Crystal & Space group & System & Theory & Remark & Result \\
\hline
monoclinic HfO2 & P21/c & Ba on Hf's site next to a vacancy of O, on the O site with 3 Hf neighbours at a mean 2.08 Å, net spin 0 μB at charge +2 and 1 μB at charge +1 & DD-r2SCAN & one charge is never the lowest (negative U); one vibration describes it poorly; the carrier changes its orbital on the way; from an extrapolated curve; such barriers missed their lab check, and real ones can be far lower & Eb,n (classical, CC diagram, q = +2 before capture) 0.01 eV; Marcus barrier for electron capture in charge state +2 0.13 eV \\
InP & - & defect pair of a Si atom occupying an In lattice site and a P antisite on the In site, lowest-energy configuration for each charge state & r2SCAN meta-GGA & the pair may not be bound & V_rel (q = +3, EF = VBM) -24.2 Å³; relaxation volume for q = +3, EF at the CBM 16.8 Å³; minimum dE_f/dε over defect orientations for biaxial tensile strain in the (001) plane, q = +3, EF at the VBM 85 meV/%; (dE_f/dε_∥)_max over orientations, (001) biaxial strain, tension positive, q = +3, EF = E_VBM 111 meV/%; dE_f/dε for uniaxial stress ∥ [110] (ε > 0 in tension, q = +3, EF = E_VBM, min. over orientations) 42 meV/%; max ∂E_form/∂ε for [110] uniaxial stress, tension positive, maximum taken over orientations, charge state q = +3, εF = VBM 58 meV/% \\
amorphous ternary oxide containing indium and zinc in a mole ratio of 1 to 1 & - & O atom (bonded to 2 In and 2 Zn; 3.31 Å from the defect) at an O vacancy holding one H (charge +1; as H on metal; the missing O was bonded to 1 In and 2 Zn; nearest metals Zn at 1.8 Å, In at 2.1 Å, Zn at 2.4 Å, Zn at 3.4 Å and Zn at 3.5 Å) & r2SCAN meta-GGA & not checked against measurements; a learned potential made the glass; the structure isn't a minimum in HSE06; without the cell's charged background, about 0.2 eV higher per unit of positive charge; with the core hole its sign may differ & O 1s BE shift (initial state only) vs. mean O BE of the defect-free film 0.17 eV; O 1s BE shift (initial state only, same atom, defective minus pristine) 0.07 eV \\
ordered Mg0.25Zn0.75Se & P-43m & Cu atom occupying a Mg lattice site, ordered phase of the alloy & HSE06 hybrid DFT & a charge may not be stable; this method missed its lab check & most positive thermodynamically stable charge state 1 e \\
cubic Y2O3 & - & Fe atom occupying an Y lattice site, charge 0, spin 5/2, on the Y site with 6 O at a mean 2.28 Å, about S6 symmetry, nucleus: Y with 6 O at 2.25 to 2.32 Å, 3.44 Å from the atom with the most spin, mean of 6 alike & PBEsol on HSE06 geometries & hardly checked against measurements for such a metal; the isotropic part lacks core polarization & A_iso(⁸⁹Y) -1.10 MHz; ⁸⁹Y uniaxial hyperfine constant (A∥ − a_iso)/2 -0.16 MHz \\
(3OH + H2O)/AlN(0001) with one adsorbate on each top-layer Al & - & Si atom (in ClH2Si; bonded to 2 H and Cl, and to O of the surface) of reacted SiH2Cl2 (split into ClH2Si (on O) and Cl (with no bond to the surface)), coverage = 1.00/nm2 & r2SCAN on r2SCAN+rVV10 geometries & the slab has an unscreened polarization field; the surface is metastable, as it has a lower form; other products may be lower & Bader charge on Si in the ground state 2.85 e; Q_Bader of Si (final state, incl. core-hole charge) 2.30 e; increase in the adsorbate's Bader electron population with the core hole (an overestimate of the charge transfer) 0.27 \\
gaseous Co(NCMe) & - & name: (acetonitrile)cobalt & ωB97M-V//ωB97X-D3(BJ) & not checked against measurements; a ground state's spin is unsure; spin-contaminated & electron affinity (adiabatic, anion in loosely held pieces) 0.77 eV \\
subsurface interstitial B under the ferromagnetic Ni(111) surface & - & 2.1 B atoms/nm², most stable site up to 2.15 Å deep & rev-vdW-DF2 & this method missed its lab check on pure metals & absorption energy of B relative to BH3(g) − 3/2 H2(g) (negative = exothermic) -1.13 eV; energy relative to the adsorbed state B* -0.56 eV \\
CO on an isolated monolayer of MoSe2 & - & associative (non-dissociative) adsorption at 0.66 nm⁻² & r2SCAN+rVV10 & - & distortion energy of the surface on adsorption 0.00 eV; adsorbate strain energy (distortion/interaction analysis) 0.00 eV; adsorbate-surface interaction energy E_int at the adsorbed geometry -0.11 eV; ΔEc,nl on adsorption (nonlocal dispersion term) -0.08 eV; adsorption-induced change in zero-point energy 0.01 eV; maximum harmonic frequency of the adsorbate 2185 cm-1 \\
rhombohedral Bi2Se3 & R-3m & Ag atom occupying a Bi lattice site & r2SCAN+rVV10 with HSE06 band edges & spin-orbit coupling matters here, and is left out; less sure for a partly filled d or f shell; this method missed its lab check & transition level ε(-1/-2) measured from the VBM 0.06 eV; transition level ε(-1/-2) measured down from the CBM 0.75 eV \\
In+Y co-substituted AlN in the zinc blende structure (cation site fractions: In 8.33%, Y 8.33%) & - & fully relaxed, single Al40In4Y4N48 SQS & r2SCAN+rVV10 & - & CN_eff(N) 3.7; average first-shell bond length of N 1.922 angstrom \\
Pd2Si & P-62m & Li migration by the vacancy mechanism, on Pd's site, paired with a vacancy of Pd & optB86b-vdW on r2SCAN geometries & the same calculation in r2SCAN missed its lab check; the whole cell distorts, so it may depend on the cell's size & extrinsic diffusion activation energy (fixed vacancy concentration) 1.20 eV \\
P21/c monoclinic phase of ZrO2 with Sr dopants on 6.25% of cation sites and Ta co-dopants on 12.5% & - & fully relaxed, single Zr26Ta4Sr2O64 SQS & r2SCAN+rVV10 & not checked against measurements & VRH bulk modulus 162 GPa; Hill shear modulus, GH 89 GPa \\
α-cristobalite SiO2(101) with 4.9 Q³ silanols/nm² & - & C atom (in a molecule with no bond to the surface; bonded to N and 3 C) of intact adsorbed tBuNH2, coverage = 0.61/nm2 & PBEsol ΔSCF on r2SCAN+rVV10 geometries & its lab check passed, but had no case like this & BE(C 1s) relative to E_vac of the surface prior to adsorption (single-line experimental calibration) 291.73 eV \\
Hf single atom on a free-standing 1H-MoSe2 monolayer with a single O-for-Se substitution in the top Se layer & - & - & RPBE on r2SCAN+rVV10 geometries & not checked against measurements; the highest hop lies on one face, not in the crossing; leaving the opening costs more; at its deepest site the atom has taken the place of one Mo, which it pushed off; a lower state that displaces an atom of the sheet isn't counted & permeation barrier across the sheet, referenced to the lowest-energy site 1.94 eV \\
Pd in place of one Ta atom 4.6 Å below the Ta(110) surface & - & - & BEEF-vdW on rescaled rev-vdW-DF2 geometries & the same calculation in rev-vdW-DF2 missed its lab check on pure metals & Pd_Ta defect formation energy with chemical potentials from solid Pd and solid Ta -0.63 eV \\